Computed values

crystal, space group, method, result
Ni5 Se8 Zn1, F-43m, r2SCAN, Zn 3d PDOS per atom integrated over occupied states 10; EF-referenced center of mass of the occupied Zn 3d partial DOS -7.37 eV; Ni 3d PDOS per atom integrated over occupied states 8.6; EF-referenced center of mass of the occupied Ni 3d partial DOS -2.58 eV; Se 4p PDOS per atom integrated over occupied states 4.6; EF-referenced center of mass of the occupied Se 4p partial DOS -3.67 eV
Np1 O4 Sc1, Cmmm, r²SCAN+U, O 2p PDOS per atom integrated over occupied states 4.7; VBM-referenced center of mass of the occupied O 2p partial DOS -3.16 eV
Al1 Ba1 Sb1 Se4, P21/m, r²SCAN+rVV10, Ba 5p PDOS per atom integrated over occupied states 6.0; VBM-referenced center of mass of the occupied Ba 5p partial DOS -12.79 eV; Al 3p PDOS per atom integrated over occupied states 1.8; Sb 5s PDOS per atom integrated over occupied states 1.9; VBM-referenced center of mass of the occupied Sb 5s partial DOS -8.21 eV; Sb 5p PDOS per atom integrated over occupied states 2.4
Fe4 Mn1, Fmmm, r2SCAN, Mn 3d PDOS per atom integrated over occupied states 5.8; EF-referenced center of mass of the occupied Mn 3d partial DOS -2.45 eV; Fe 3d PDOS per atom integrated over occupied states 6.8; EF-referenced center of mass of the occupied Fe 3d partial DOS -2.45 eV
Eu1 Na1 O9 P3, P-1, r2SCAN, O 2p PDOS per atom integrated over occupied states 4.6; VBM-referenced center of mass of the occupied O 2p partial DOS -7.72 eV
CdC10N2H8I2, Cmmm, r²SCAN+rVV10, C 2p PDOS per atom integrated over occupied states 2.6; VBM-referenced center of mass of the occupied C 2p partial DOS -5.34 eV; I 5p PDOS per atom integrated over occupied states 5.6; VBM-referenced center of mass of the occupied I 5p partial DOS -1.17 eV
RbGa(SeO4)2, C2/m, r2SCAN, Se 4p PDOS per atom integrated over occupied states 1.4; VBM-referenced center of mass of the occupied Se 4p partial DOS -5.34 eV; O 2p PDOS per atom integrated over occupied states 4.9; VBM-referenced center of mass of the occupied O 2p partial DOS -2.21 eV
La1 Si1 Te3, P21/c, r²SCAN+rVV10, La 5d PDOS per atom integrated over occupied states 1.8; La 4f PDOS per atom integrated over occupied states 0.2; VBM-referenced center of mass of the occupied La 4f partial DOS -1.20 eV; Si 3p PDOS per atom integrated over occupied states 2.6; Te 5s PDOS per atom integrated over occupied states 1.7; VBM-referenced center of mass of the occupied Te 5s partial DOS -10.54 eV
In8 La1, I4/mmm, r2SCAN, La 5d PDOS per atom integrated over occupied states 2.2; EF-referenced center of mass of the occupied La 5d partial DOS -2.40 eV; La 4f PDOS per atom integrated over occupied states 0.2; EF-referenced center of mass of the occupied La 4f partial DOS -1.01 eV; In 5s PDOS per atom integrated over occupied states 1.2; EF-referenced center of mass of the occupied In 5s partial DOS -4.88 eV
Ba1 Br2 N2, P-3m1, r²SCAN+rVV10, Ba 5p PDOS per atom integrated over occupied states 6.0; VBM-referenced center of mass of the occupied Ba 5p partial DOS -10.84 eV; N 2p PDOS per atom integrated over occupied states 3.1; VBM-referenced center of mass of the occupied N 2p partial DOS -5.44 eV; Br 4p PDOS per atom integrated over occupied states 5.8; VBM-referenced center of mass of the occupied Br 4p partial DOS -0.58 eV
Ba2 Nb1 O6 U1, C2/m, r²SCAN+U, Ba 5p PDOS per atom integrated over occupied states 5.9; EF-referenced center of mass of the occupied Ba 5p partial DOS -14.58 eV; U 6d PDOS per atom integrated over occupied states 1.6; EF-referenced center of mass of the occupied U 6d partial DOS -6.12 eV; U 5f PDOS per atom integrated over occupied states 2.8; EF-referenced center of mass of the occupied U 5f partial DOS -2.29 eV
ZrNb2Rh5, Pbam, r2SCAN, Zr 4d PDOS per atom integrated over occupied states 2.9; EF-referenced center of mass of the occupied Zr 4d partial DOS -2.97 eV; Nb 4d PDOS per atom integrated over occupied states 4.0; EF-referenced center of mass of the occupied Nb 4d partial DOS -3.26 eV; Rh 4d PDOS per atom integrated over occupied states 8.2; EF-referenced center of mass of the occupied Rh 4d partial DOS -3.18 eV